Calculated properties

Compound; Symmetry; Method; Density ρ [g cm⁻³]; Energy relative to competing phases [meV per atom]; Cohesive energy [eV/atom]
LiSc(SO4)2; No. 146; r2SCAN+rVV10; 2.44; 57; 5.06